r²SCAN+rVV10 predicts that the reaction N-SiH2(NEt2)* + NH3 → N-SiH2(NH2)* + HNEt2 (co-reactant's ligand exchange; following N-H* + SiH2(NEt2)2 → N-SiH2(NEt2)* + HNEt2; the grafted Si is bonded to one NH of the surface) on β-Si3N4(0001) with 6.0 NH2 and 6.0 NH per nm² (1.50 nm² cell) has a length of the new Si-N bond in the product of 1.71 Å.